Computed values

In₄AlGaPAs₅ in Cm; GGA-PBEsol; mean distance from Ga to its 4 nearest neighbours: 2.467 Å; mean distance from Al to its 4 nearest neighbours: 2.472 Å
In₅GaAl₂N₈ in Pm; GGA-PBE; mean distance from Ga to its 4 nearest neighbours: 2.000 Å; mean distance from In to its 4 nearest neighbours: 2.168 Å
Al3Ga3As4Sb2 in Cm; GGA-PBE; mean distance from Ga to its 4 nearest neighbours: 2.564 Å; mean distance from Al to its 4 nearest neighbours: 2.554 Å
InGaAl₈P₁₀ in Pm; GGA-PBE; mean distance from Ga to its 4 nearest neighbours: 2.378 Å; mean distance from In to its 4 nearest neighbours: 2.519 Å
In2Ga3As4Sb in Cm; r²SCAN; mean distance from Ga to its 4 nearest neighbours: 2.518 Å
Ga₃Al₄PAs₆ in Cm; GGA-PBE; mean distance from Ga to its 4 nearest neighbours: 2.470 Å